Computed values

the (001) Cu6Zn5Ge surface (P2/m) (6.4 Å thick film) was studied in PET-OMat-S (machine-learned potential), where its surface energy per unit area equals 1.0 J/m^2.

the (100) SrPd2InSn surface (P4/nmm) (9.3 Å thick film) was studied in SevenNet-l3i5 (machine-learned potential), where its surface energy per unit area equals 0.6 J/m^2.

the (110) WRu2Ga surface (P4/mmm) (6.3 Å thick film) was studied in TM (remark: doubtful: it includes the strain energy of another functional's geometry), where its surface energy per unit area equals 2.8 J/m^2.

the (001) Ba4InO surface (I4_1/a) (4.5 Å thick film) was studied in vdW-DF (remark: doubtful: it includes the strain energy of another functional's geometry), where its surface energy per unit area equals 0.6 J/m^2.

The (001) surface of Cu2In (Cmcm) (4.3 Å film) was studied in DFT-PBEsol, where its surface energy per unit area equals 1.1 J/m^2.

Within DFT (r2SCAN), the (110) MoCu4 surface (I4/mmm) (3.6 Å thick film) is found to have a surface energy per unit area of 1.9 J/m^2.

Within BEEF-vdW, the (001) Pd2B surface (Pnnm) (6.2 Å thick film) (remark: doubtful: it includes the strain energy of another functional's geometry) is found to have a surface energy per unit area of 1.8 J/m^2.

Within DFT (r2SCAN), the (100) NbWB surface (Cmcm) (6.5 Å thick film) is found to have a surface energy per unit area of 4.1 J/m^2.